## Heusler CuAuZn₂ (#225)
PBE results
remark: doubtful: the cell and its end members may not have kept one structure
mixing energy relative to CuZn and AuZn in the Pm3̄m structure: 3.378 meV atom⁻¹